Computed values

GaP (F-43m) with Si replacing 1.56% of the Ga atoms (3.9×10²⁰ cm⁻³), periodic array of neutral dopants, at the undoped r2SCAN lattice, no spin-orbit coupling by TASK on r2SCAN geometries (remark: not checked against measurements) => calculated forbidden energy gap of the dopant-free host 2.368 eV
Ag solute at the Σ5 (310)[001] STGB in bcc W, substituting for W, 3.15 solute atoms per nm² by PBEsol+SOC + Landauer transport (remark: the same calculation in r2SCAN missed its lab check on pure metals' clean boundaries; may not be converged) => change in specific resistance relative to the clean grain boundary 0.47 fΩ m², ASR (area-specific resistance) 1.71 fΩ m², average probability of electron reflection 58.0 %, area-normalised Landauer conductance, G/A 0.3388 ×10¹⁵ S/m²
4H-SiC [P6₃mc], V_Si–Oᵢ center, on the hexagonal site of Si, net spin 1 μB at charge +1 and 0 μB at charge 0 by r2SCAN meta-GGA (remark: the same atoms are lower as another defect; the spin is unsure; may be a broken-symmetry spin state; such energies were too low in their lab check) => classical (Franck-Condon) emission energy for radiative electron capture at charge +1 1.47 eV, vertical photoionization energy for hole emission from charge state +1 1.13 eV
wurtzite GaN [P6₃mc], point defect Re_Ga, charge +3, spin 1/2, about Cs symmetry, nucleus: Ga with 4 N at 1.91 to 2.08 Å, 3.25 Å from the atom with the most spin, mean of 2 alike by r2SCAN on HSE06 geometries => CQ(⁶⁹Ga) 41.9 MHz, atomic spin population (Voronoi partitioning) 0.013 electrons
precursor complex in the gas-phase ligand metathesis of MoBr₄ with BCl₃ giving MoBr₃Cl and BBrCl₂, triplet by ωB97X-D3(BJ) => distance between the B and Br atoms that become bonded in the reaction 3.44 angstrom, Mayer bond order of the B–Br bond formed in the reaction 0.03
fluorinated w-ZnO(101̄0) (11.9 F/nm²), ligand transfer F* + PCl3 → Cl* + PFCl2, which hands Cl to a top Zn atom (originally bonded to 4 F and 1 O), 1.34 nm² cell by r2SCAN+rVV10 (remark: this method missed its lab check on barriers; a higher saddle may lie on the way; the barrier may be largely the molecule's release from another site; the product has a lower form; the surface is metastable, as it has a lower form) => largest cumulative energy rise from any state to a later one on the reaction and desorption pathway 0.75 eV
a parallel bilayer of H-WTe2 sliding from AbA BcB to AbA CaC stacking, sites lettered from the bottom, anions in capitals by rev-vdW-DF2 (remark: not checked against measurements; sensitive to the choice of valence shells) => energy per unit length of a shear soliton (FK model) 0.954 eV/nm, tensile domain wall energy γDW from the Frenkel-Kontorova model 1.476 eV/nm, FK-model width of a tensile domain boundary 5.53 nm
an O vacancy near the interface of amorphous La2O3 on amorphous HfO2, 5.8 Å into the amorphous La2O3 from interface 2, at a site bonded to 4 La by TASK (remark: one site in one model; includes a wider rearrangement of the stack; not converged with the cell's size; a lower structure may be missing; the same calculation in HSE06 missed its lab check) => (+2/+1) charge transition level above the a-La₂O₃ VBM 2.87 eV
interstitial O near the interface of amorphous HfO2 on amorphous InGaZnO4, 4.5 Å into the amorphous InGaZnO4 from interface 2, bonded to 2 O at charge +2, bonded to 1 In + 2 Zn at charge -2, Fermi level at the VBM of amorphous InGaZnO4, against O2 molecules by r2SCAN meta-GGA (remark: one site in one model; the defect moves or rebonds away from this site; not converged with the cell's size; its depth differs with its charge; not checked against measurements) => E^f (q = -2) 3.01 eV
ZrO₂ (polar orthorhombic, No. 29) doped with Mg and Nb on 3.12% and 6.25% of the cation sites respectively, stress-free, one quasi-random Zr29Nb2MgO64 cell, uniform polarization reversal with oxygen crossing the cation planes, through Pbcm by r2SCAN meta-GGA (remark: the same calculation in r2SCAN+rVV10 missed its lab check; real films switch at far lower fields) => intrinsic coercive field from the maximum slope of the switching path, forward 14.0 MV/cm, intrinsic switching field from the maximum slope of the energy path, backward 14.2 MV/cm
amorphous InGaZnO_x (In/Ga/Zn molar ratio 1/3/6), Zn atom (bonded to 4 O at 1.98 to 2.01 Å), defect-free, quenched sample 6 by r2SCAN meta-GGA (remark: such values missed their lab check; a learned potential made the glass) => ⁶⁷Zn NQCC (C_Q) 34.6 MHz, quadrupolar asymmetry 0.22
clean, dimerized Si₀.₅Ge₀.₅(100) with p(2x2) dimer buckling, surface Ge atom (bonded to Si and 2 Ge, and to O of the adsorbate; 0.6 Å below the adsorbate-free surface's top heavy atom) beside intact adsorbed O3, coverage 0.82 per nm² by r2SCAN+rVV10 (remark: one random arrangement of the alloy; at best metastable, as a reacted form is lower) => d(Ge–Si) 2.42 angstrom, germanium–germanium bond length 2.44 angstrom, r(Ge_surf–O_ads) 1.87 angstrom